DFT results

We ran HSE on LaYAgAl (P4mm) (remark: doubtful: it includes the strain energy of another functional's geometry) and found that its formation energy per atom is -0.41 eV/atom. We ran HSE on the (010) monoclinic Hf3TaNb2C6 surface (C2/m) (14.4 Å film) (remark: doubtful: it includes the strain energy of another functional's geometry) and found that its γ_surf is 3.57 J/m2. We ran GGA-PBEsol on Sn substituting for Pb in galena (PbS) (Fm-3m) (12.5% Sn) (remark: doubtful: the cell, or its vacuum, may be too small for this result) and found that its calculated energy gap between occupied and unoccupied states is 0.000 eV. When monoclinic MnSnSe4 (P2/m) is calculated with r2SCAN+rVV10, the V/N is 24.1 Å3/atom. When a neutral Mg interstitial in MgSc2In (Pmmm) (32-atom cell) is calculated with TM, the density of states within about 0.4 eV of the Fermi energy is 0.869 states/eV per atom. When monoclinic Y6BSe3S2 (C2/m) is calculated with MACE-MPA-0 (machine-learned potential) (remark: without LO-TO splitting), the maximum zone-center phonon frequency (no LO-TO splitting) is 412 cm-1. When a neutral silver-on-selenium antisite in cubic Pd2AgSe4 (Fd-3m) (56-atom cell) is calculated with GGA-PBEsol, the density of states within about 0.4 eV of the Fermi energy is 0.498 states/eV per atom. When a neutral Ag interstitial in Ag2CuSnSe4 (I-4) (32-atom cell) is calculated with DFT-LDA, the density of states within about 0.4 eV of the Fermi energy is 0.471 states/eV per atom.